Computed values

With PBEsol ΔSCF on r2SCAN+rVV10 geometries, we obtain for a surface Hf atom (bonded to 7 O; 1.6 Å below the adsorbate-free surface's top heavy atom) beside intact adsorbed SiH2(NMe2)2 on (-111)-oriented monoclinic HfO2 after surface hydroxylation (2.3 × 10¹⁴ terminal and 2.3 × 10¹⁴ bridging OH groups/cm²) (areal coverage of 0.76 per square nanometer) (remark: its lab check passed, but had no case like this; its calibration, in a metal, may not carry over; a bond of the surface opens; less sure for a transition metal in a compound) a Hf 4f7/2 binding energy (referenced to the vacuum level of the adsorbate-free surface, calibrated to one measured line) of 20.90 eV.

With PBEsol on HSE06 geometries, we obtain for a pair made of oxygen-site fluorine and magnesium-site gallium in rocksalt magnesium monoxide (charge +1, spin 1/2, about C4v symmetry, nucleus: O with 1 Ga at 1.94 Å and 5 Mg at 2.15 Å, 1.94 Å from the atom with the most spin) (remark: this charge is never the stable one) an isotropic ¹⁷O hyperfine constant A_iso of -35.6 MHz, an anisotropic ¹⁷O hyperfine coupling constant b (A∥ = a + 2b) of -3.79 MHz, a ¹⁷O CQ of -2.53 MHz and an integrated spin magnetization in the atom's Voronoi volume of 0.025 electrons.

Calculations on a pair made of aluminum-site germanium and an aluminum vacancy in w-aluminium nitride (charge +1, spin 3/2, about Cs symmetry, nucleus: Al with 4 N at 1.87 to 1.88 Å, 1.88 Å from the atom with the most spin, mean of 2 alike) with HSE06 yield an integrated spin magnetization in the atom's Voronoi volume of 0.001 electrons, a l = 0 projected spin population in the atom's PAW sphere of -0.003 electrons, a p-orbital spin population in the atom's PAW sphere of -0.005 electrons and a d-orbital spin population in the atom's PAW sphere of 0.005 electrons.

With r2SCAN+rVV10, we obtain for a parallel bilayer of Bi2Te3 with its upper layer shifted 1/6 of the cell's long diagonal from AbCaB BcAbC stacking (sites lettered from the bottom, anions in capitals, AbCaB CaBcA is at 1/3) (remark: not checked against measurements) an energy relative to AbCaB CaBcA stacking of 93.40 meV per unit cell and a distance from the top atomic plane of the lower layer to the bottom atomic plane of the upper layer of 3.634 Å.

With RPBE//rev-vdW-DF2, we obtain for the reaction Ru(cymene)(chd)* → Ru(chd)* + cymene* on Ru(0001) precovered with 5.7 NH per nm² (1.59 nm² cell, chd: 1,3-cyclohexadiene, cymene: p-cymene) (remark: the path may rise further; any barrier to entering the layer is left out; only an estimate, as no saddle converged) an Ea,app (from the gas-phase reactant) of 2.47 eV.

Calculations on randomly distributed Cl_Si substitutional defects in cubic ruthenium monosilicide (RuSi) (Pm-3m) (concentration 12% on the silicon sublattice, 6.1 per 100 sites overall) with PBEsol yield a root mean square deviation (RMSD) of atomic positions from the lattice sites of 0.14 Å and a peak principal strain w.r.t. the perfect crystal of equal volume, any cell, error up to 2 percentage points of 0.6 %.

With r2SCAN+rVV10, we obtain for Sn-doped t-ZrO2 (P42/nmc, 6.25% Sn on cation sites) (epitaxial constraint: polar phase (001), biaxial strain 0%, orientation of lowest energy for this phase, 1 SQS, Zr30Sn2O64) a Q_Bader(Sn), mean of 2.58 e, a Q_Bader(Zr), mean of 2.69 e and a Q_Bader(O), mean of -1.34 e.

With CCSD(T)//ωB97X-D3(BJ), we obtain for the gas-phase abstraction SiCl(CH3)3 + CH3 → SiCl(CH2)(CH3)2 + CH4 a ΔH_rxn at 298 K of -11.7 kJ mol⁻¹.